Simulation summary

Calculations on ordered ZnSn0.5Si0.5N2 [I-4] with r²SCAN yield a static dielectric constant of 10.6.
With r²SCAN, we obtain for ordered Al0.5In0.5O [I4mm] ([110] axis strained uniaxially by +2%) a static dielectric constant of 9.5.
Calculations on AlGaS2Se [Cm] ((100)-plane biaxial strain: +1%) with SG4 yield a static dielectric constant of 9.4.
Calculations on InSTeY [R3m] with PBEsol yield a static dielectric constant of 24.7.
Calculations on Mg2O8Sb2Sr [R-3] (lattice fixed to that of SrMg2P2O8) with r2SCAN+D3(BJ) yield a static dielectric constant of 14.9.
Calculations on CaH6LuNa [P-6] ((0001)-plane biaxial strain: -0.5%) with PBEsol yield a static dielectric constant of 11.5.
With r²SCAN, we obtain for Na3P2SbSr3 [P-62m] a static dielectric constant of 17.7.
Calculations on BeSeTe3Zn3 [Pmm2] with PBEsol yield a static dielectric constant of 10.9.
Calculations on orthorhombic GeMgN2 [Pna21] with PBEsol yield a static dielectric constant of 9.3.
With r²SCAN, we obtain for Br2Cl4Cs2Ti [C2/m] a static dielectric constant of 7.8.
Calculations on ordered CaS0.25Se0.5Te0.25 [P-4m2] with PBEsol yield a static dielectric constant of 9.7.
Calculations on AlCuSeTe [I212121] with PBEsol (remark: doubtful) yield a static dielectric constant of 11.3.
With PBEsol, we obtain for Sr4PbSe5 [I4/m] (on the lattice of Sr4PbS5) a static dielectric constant of 14.9.
With r2SCAN+D3(BJ)-ATM, we obtain for Fr2NaGaCl6 [Fm-3m] a static dielectric constant of 7.1.
With PBEsol, we obtain for Cl3InK [R3] a static dielectric constant of 10.0.
With r2SCAN+D4, we obtain for CaH5KNa2 [Immm] a static dielectric constant of 69.2.
With r2SCAN+D3(BJ), we obtain for ordered K0.5Rb0.5NaCdTe2 [C222] a static dielectric constant of 12.6.
Calculations on BaI6K2Sn [R3] with PBEsol yield a static dielectric constant of 9.5.
Calculations on BrClF4K6 [C2/m] with r²SCAN yield a static dielectric constant of 5.6.
Calculations on ordered In0.2Ga0.8P [I-4] with PBEsol yield a static dielectric constant of 13.1.
Calculations on BeGeK2Te4 [I-4] with r²SCAN yield a static dielectric constant of 12.3.
With r²SCAN, we obtain for thortveitite-type O7Si2Y2 ((001)-plane biaxial strain: -1%) a static dielectric constant of 8.6.
Calculations on PbS2Zn [Pmn21] with PBEsol yield a static dielectric constant of 13.8.
Calculations on AgCaO4Sb [I-4] (lattice fixed to that of CaAgAsO4) with PBEsol (remark: doubtful) yield a static dielectric constant of 9.6.